DFT results

Task: estimate the r2SCAN result for the (110) β-CuSe surface (top layer Cu, then 2 Cu).
Answer: Δz of surface Cu (positive away from the slab center) -1.21 angstrom

Q: What does r²SCAN with HSE06 band edges give for an O vacancy in GaO in #92 (in the growth that favours it most)?
A: The E_form at the VBM (q = +2) is -1.69 eV, the E_form at the VBM (q = +1) is -0.03 eV, the E_form at the VBM (q = 0) is 1.14 eV, the E_form at the VBM (q = -1) is 4.91 eV, the E_form at the VBM (q = -2) is 9.04 eV and the E_form at the VBM (q = -3) is 14.21 eV.

Task: estimate the HSE06 result for S-site As in HfP2S6 in #43 (site 16b at 0.01 0.23 0.17).
Answer: E(2+/+) - E_VBM 0.39 eV, E_CBM - E(2+/+) 2.86 eV, E(+/0) - E_VBM 0.94 eV, E_CBM - E(+/0) 2.30 eV, E(0/−) - E_VBM 1.83 eV and E_CBM - E(0/−) 1.42 eV

Q: What does r²SCAN+rVV10 give for the (112) C16H12MnN2O4 surface in #2 (top layer H (out of CH), then O (out of OH2), N, a half layer of C, H, 2 H (out of OH2), C (out of CH) and C)?
A: The isotropic part of the surface stress tensor (positive for tension) is 0.2 N/m.